DFT results

methylated a-SiO2 slab modeling SiOCH, bearing 2.8 Si-CH3 groups and 1.4 OH groups per nm², reaction PH2(tBu) → C4H10P* + H* (by P-H scission, with the H going to the surface's O, opening one of the surface's Si-O bonds; PH2(tBu) = (tert-butyl)phosphine), lateral cell area 1.45 nm², under 10 Pa of gas; transition-state theory on HSE06-D3(BJ)//r2SCAN+rVV10 (remark: r2SCAN+rVV10 missed its lab check on sticking probabilities; one patch of a glass that a learned potential made; the product can fall back, so it assumes a further step that takes 1 s; the slab may have a lower form; with estimated vibrations); log10(net TOF / s⁻¹) at 150 °C, without competing reactions -32.9; log10(net TOF / s⁻¹) at 250 °C, without competing reactions -29.4; log10(net TOF / s⁻¹) at 350 °C, without competing reactions -27.0; log10(net TOF / s⁻¹) at 450 °C, without competing reactions -25.2